With CCSD(T)//ωB97X-D3(BJ), we obtain for the gas-phase silylation Si(CH3)4 + Si2H6 → CH3Si(CH3)2SiH3 + SiH3CH3 (remark: not checked against measurements) an enthalpy of the singlet transition state relative to the separated reactants at 298 K of 358.8 kJ/mol.